DFT results

Formula  System  Theory  Remark  q_IAO(Si) in the ground state [e]
nitrided SiO₂ film on the Si(110) substrate  Si atom (bonded to 3 O at 1.61 to 1.64 Å and 1 N at 1.74 Å; 4.3 Å into the amorphous SiO2 from the interface) in a stack  HSE  one small model of the interface  1.77